BaLa5Ir3 in P2_1/m was studied in r²SCAN, where its E_f equals -0.64 eV per atom.

Within r²SCAN, Ba3CS in P4/nmm (remark: the magnetic order is undecided) is found to have a largest atomic magnetic moment of 0.14 μ_B, a μ_0M_s of 0.00 T and an abs(P(EF)) of 2 %.

a Fe2Co4NiBe(112) slab in P4/mmm was studied in r²SCAN, where its surface formation energy equals 2.52 J/m2.

Within PBEsol+DMFT at 600 K with a fixed double counting, paramagnetic, PdV2S4 in C2/m (double counting: fixed, bands: pbesol, kelvin: 600) is found to have a charge gap of the paramagnetic DMFT solution of 0.0 eV, a ratio of the DMFT effective mass to the band mass of 1.92, a DMFT-calculated electronic heat capacity coefficient per f.u. of 27.2 mJ/(mol K²), a largest dynamically screened local magnetic moment along a single axis in the paramagnetic phase (DMFT) of 0.94 μ_B and a largest equal-time local moment ⟨m_z²⟩^(1/2) from dynamical mean-field theory (DMFT) of 2.04 μ_B.

Within r2SCAN+rVV10, Ni3GeS5 in Pbca (remark: the magnetic order is undecided) is found to have a largest atomic magnetic moment of 1.00 μ_B, a μ_0M_s of 0.16 T, an abs(P(EF)) of 93 % and an energy advantage of parallel spin alignment over the best alternative arrangement of 1 meV per magnetic atom.

Within r2SCAN+U, Co2Fe6VO8(PO4)3 in Pm (remark: not an altermagnet) is found to have a degree of spin polarisation of a current flowing in the best direction of 0.00 %, a maximal altermagnetic spin-splitting energy of 0.00 eV and a mean altermagnetic band splitting of 0.000 eV.

Within r²SCAN, Cu12ZrV4Se16 in I-43m is found to have a largest atomic magnetic moment of 1.09 μ_B, a μ_0M_s of 0.06 T, an abs(P(EF)) of 100 % and an energy advantage of parallel spin alignment over the best alternative arrangement of 13 meV per magnetic atom.

Within r²SCAN, orthorhombic Cu2CdGeS4 is found to have a magnetization M of 0.00 Bohr magnetons per atom.

Cd2SbAs in Pca2_1 was studied in HSE06+D3, where its HSE06 bulk modulus equals 60 GPa, its shear modulus (HSE06) equals 26 GPa, its elastic modulus E at the HSE06 level equals 67 GPa, its bulk-to-shear modulus ratio equals 2.34 and its lowest shear modulus over all planes and directions equals 16.6 GPa.

Within r2SCAN+rVV10, SnNb2F12 in P-3 (spin polarization neglected) is found to have a theoretical density of 4.03 g/cm³ and a crystal binding energy relative to isolated atoms of 5.02 eV per atom.

Within r²SCAN, a Mn4IrPd3(100) slab in P4mm is found to have a surface formation energy of 1.83 J/m2.

Au6AlP3 in P2_1/c was studied in r2SCAN+rVV10, where its mean atomic volume equals 18.4 Å^3/atom.

Within r²SCAN, SrTa3Au in P4/nmm is found to have a theoretical density of 11.99 g/cm³, an E_compound − E_competing phases of 322 meV per atom, a crystal binding energy relative to isolated atoms of 5.83 eV per atom and a N(EF) of 0.99 per eV per atom.

FeF4 in P21212 was studied in r²SCAN, where its incompressibility equals 23 GPa.

Al2(N3)3N in R-3m was studied in r²SCAN, where its mean atomic volume equals 34.0 Å^3/atom.

CrWN2 in Amm2 was studied in r²SCAN, where its mean atomic volume equals 10.2 Å^3/atom.

LaCuSiTe4 in Ama2 was studied in r2SCAN+rVV10, where its theoretical density equals 5.85 g/cm³, its E_compound − E_competing phases equals 53 meV per atom and its crystal binding energy relative to isolated atoms equals 4.02 eV per atom.

MnFeXeF8 in P2/m was studied in r2SCAN+rVV10, where its incompressibility equals 20 GPa.

Within r²SCAN, a BaB3C2N(001) slab in C2 is found to have a surface formation energy of 0.90 J/m2.

Within r2SCAN+rVV10, the (101) surface of VSCl in C2/m is found to have a surface formation energy of 0.33 J/m2.

Within r2SCAN+rVV10, BiMoO4 in C2/c (spin polarization neglected) is found to have a mean atomic volume of 12.9 Å^3/atom.

Within r²SCAN, TiTa2AgZnSn2Ge in P4 is found to have a theoretical density of 9.83 g/cm³, an E_compound − E_competing phases of 128 meV per atom, a crystal binding energy relative to isolated atoms of 4.55 eV per atom and a N(EF) of 0.42 per eV per atom.

a CsZr3F13(10-14) slab in R-3m was studied in r2SCAN+rVV10, where its surface formation energy equals 0.41 J/m2.

Within r2SCAN+U fit to orders, BiZnFe11O19 in P6_3mc (transition: Curie) is found to have a mean-field Curie temperature from energy mapping of 812 K and a paramagnetic Curie temperature θp by total-energy mapping of magnetic orders of -777 K.